Computed values

Formula; Space group; System; Theory; Remark; κ_lat(200 K) [W/m·K]; κ_lat(400 K) [W/m·K]; κ_lat(600 K) [W/m·K]
3C-SiC; #216; Cr on the Si site (Cr(Si)), neutral defect with 2 unpaired electrons, concentration 1 × 10²⁰ cm⁻³; r2SCAN + T-matrix and Boltzmann transport; "this method missed its lab check; leaves out scattering by the defect's spin or reorientation; may not be converged in the phonon mesh"; 452; 216; 146
zinc-blende GaAs; F-43m; interstitial Li, charge +1, no free-carrier scattering, 1e20 defects/cm³; r2SCAN + T-matrix and Boltzmann transport; "this method missed its lab check on dopants that give free carriers; the defect's scattering is probably a little low"; 54.4; 26.5; 17.2
zinc blende GeSi; -; Bi on the Si site (Bi(Si)), ordered structure, +1 charge state, defect concentration 1×10²⁰ cm⁻³, electron-phonon scattering neglected; r2SCAN + T-matrix and Boltzmann transport; "this method missed its lab check on dopants that give free carriers; the real, disordered material conducts heat much less well"; 50.2; 32.5; 25.2
wurtzite AlN; -; W on the Al site (W(Al)), charge state +3, free-carrier scattering neglected, defect concentration 1 × 10²⁰ cm⁻³, directionally averaged; HSE06 (partly with r2SCAN force constants) + T-matrix and Boltzmann transport; "the same calculation in r2SCAN missed its lab check on dopants that give free carriers; the defect's scattering is probably a little low"; 110; 73.8; 57.5
wurtzite BeO; #186; H on the O site (H(O)), charge state -1, off-site H (interstitial–vacancy-like), free-carrier scattering neglected, defect concentration 1×10²⁰ cm⁻³, directionally averaged; HSE06 (partly with r2SCAN force constants) + T-matrix and Boltzmann transport; "the same calculation in r2SCAN missed its lab check on dopants that give free carriers; the defect's scattering is probably a little low"; 243; 135; 97.8
zinc blende GaP; -; Al on the Ga site (Al(Ga)), charge state 0, 1×10²⁰ defects per cm³; HSE06 (partly with r2SCAN force constants) + T-matrix and Boltzmann transport; the same calculation in r2SCAN missed its lab check; 124; 62.1; 40.2
diamond cubic Si; -; substitutional Sb impurity (Sb(Si)), N_defect = 1e20 cm^-3, charge state +1, free-carrier scattering omitted; HSE06 (partly with r2SCAN force constants) + T-matrix and Boltzmann transport; the same calculation in r2SCAN missed its lab check on dopants that give free carriers; 110; 62.7; 44.7
zinc blende AlAs; -; Mo on the Al site (Mo(Al)), charge state +1, 2 unpaired electrons, free-carrier scattering neglected, defect concentration 1 × 10²⁰ cm⁻³; PBEsol (partly with r2SCAN force constants) + T-matrix and Boltzmann transport; "the same calculation in r2SCAN missed its lab check on dopants that give free carriers; the defect's scattering is probably a little low; leaves out scattering by the defect's spin or reorientation"; 45.6; 26.0; 18.2
zinc blende InP; #216; N on the P site (N(P)), charge state 0, 1×10²⁰ defects per cm³; PBEsol (partly with r2SCAN force constants) + T-matrix and Boltzmann transport; the same calculation in r2SCAN missed its lab check; 50.8; 24.6; 15.1
alpha-Ga₂O₃; #167; Mo on the Ga site (Mo(Ga)), charge state +3, free-carrier scattering neglected, defect concentration 1 × 10²⁰ cm⁻³, directionally averaged; PBEsol (partly with r2SCAN force constants) + T-matrix and Boltzmann transport; "the same calculation in r2SCAN missed its lab check on dopants that give free carriers; the defect's scattering is probably a little low; the change in the bonds probably reaches beyond the atoms calculated"; 19.0; 9.40; 6.44
β-Si₃N₄; -; Ca on the Si site (Ca(Si)), charge state -2, free-carrier scattering neglected, defect concentration 1 × 10²⁰ cm⁻³, directionally averaged; r2SCAN + T-matrix and Boltzmann transport; "this method missed its lab check on dopants that give free carriers; the defect's scattering is probably a little low; this method makes the pure crystal's conductivity far too high"; 70.2; 46.4; 36.0
zinc blende AlP; -; Co on the Al site (Co(Al)), charge state -1, 3 unpaired electrons, free-carrier scattering neglected, defect concentration 1 × 10²⁰ cm⁻³; PBEsol (partly with r2SCAN force constants) + T-matrix and Boltzmann transport; "the same calculation in r2SCAN missed its lab check on dopants that give free carriers; the defect's scattering is probably a little low; leaves out scattering by the defect's spin or reorientation"; 91.0; 44.2; 29.0
c-BN; -; As on the B site (As(B)), charge state 0, 1×10²⁰ defects per cm³; PBEsol (partly with r2SCAN force constants) + T-matrix and Boltzmann transport; "the same calculation in r2SCAN missed its lab check; from a small supercell, whose images affect the defect strongly"; 423; 238; 208
alpha-Al₂O₃; #167; Li on the Al site (Li(Al)), charge state -2, free-carrier scattering neglected, defect concentration 1 × 10²⁰ cm⁻³, directionally averaged; r2SCAN + T-matrix and Boltzmann transport; "this method missed its lab check on dopants that give free carriers; the defect's scattering is probably a little low"; 64.8; 24.9; 16.2
ZnInGaO4; R3m; interstitial H, ordered model, charge +1, no free-carrier scattering, 1e20 defects/cm³, averaged over directions; HSE06 (partly with r2SCAN force constants) + T-matrix and Boltzmann transport; "the same calculation in r2SCAN missed its lab check on dopants that give free carriers; the defect's scattering is probably a little low; the real, disordered material conducts heat much less well; rough, as an atom is too loosely held to be harmonic"; 30.0; 14.3; 9.51
cubic In₂O₃; -; Fe on the In site (Fe(In)), S6-symmetric In site, charge +2, 3 unpaired electrons, no free-carrier scattering, 1e20 defects/cm³; PBEsol (partly with r2SCAN force constants) + T-matrix and Boltzmann transport; "the same calculation in r2SCAN missed its lab check on dopants that give free carriers; the defect's scattering is probably a little low; leaves out scattering by the defect's spin or reorientation; the change in the bonds probably reaches beyond the atoms calculated"; 18.1; 8.40; 5.73
cubic BAs; F-43m; interstitial O, neutral, 1e20 defects/cm³; PBEsol (partly with r2SCAN force constants) + T-matrix and Boltzmann transport; "the same calculation in r2SCAN missed its lab check; from a small supercell, whose images affect the defect strongly; rough, as an atom is too loosely held to be harmonic"; 289; 178; 138
zinc-blende BP; F-43m; interstitial Cr, neutral, 1e20 defects/cm³; HSE06 (partly with r2SCAN force constants) + T-matrix and Boltzmann transport; "the same calculation in r2SCAN missed its lab check; from a small supercell, whose images affect the defect strongly"; 303; 142; 102
zinc blende InAs; #216; Si interstitial defect (Siᵢ), N_defect = 1e20 cm^-3, charge state +2, free-carrier scattering omitted; r2SCAN + T-matrix and Boltzmann transport; "this method missed its lab check on dopants that give free carriers; the defect's scattering is probably a little low; the host's gap nearly or wholly closes in this functional"; 22.5; 11.8; 7.80
AlSb; #216; Mg on the Al site (Mg(Al)), N_defect = 1e20 cm^-3, charge state -1, free-carrier scattering omitted; HSE06 (partly with r2SCAN force constants) + T-matrix and Boltzmann transport; "the same calculation in r2SCAN missed its lab check on dopants that give free carriers; the defect's scattering is probably a little low"; 51.8; 29.2; 20.0
cubic diamond (C); -; substitutional O impurity (O(C)), neutral defect with 2 unpaired electrons, concentration 1 × 10²⁰ cm⁻³; r2SCAN + T-matrix and Boltzmann transport; "this method missed its lab check; leaves out scattering by the defect's spin or reorientation"; 1660; 594; 467
monoclinic HfO₂; #14; Fe on the Hf site (Fe(Hf)), charge state -1, 5 unpaired electrons, free-carrier scattering neglected, defect concentration 1 × 10²⁰ cm⁻³, directionally averaged; HSE06 (partly with r2SCAN force constants) + T-matrix and Boltzmann transport; "the same calculation in r2SCAN missed its lab check on dopants that give free carriers; the defect's scattering is probably a little low; leaves out scattering by the defect's spin or reorientation; the host's anharmonic force constants fit less well than usual"; 17.3; 8.66; 5.98
rutile SnO₂; -; Sc on the Sn site (Sc(Sn)), charge state -1, free-carrier scattering neglected, defect concentration 1 × 10²⁰ cm⁻³, directionally averaged; HSE06 (partly with r2SCAN force constants) + T-matrix and Boltzmann transport; "the same calculation in r2SCAN missed its lab check on dopants that give free carriers; the defect's scattering is probably a little low"; 68.0; 30.9; 19.9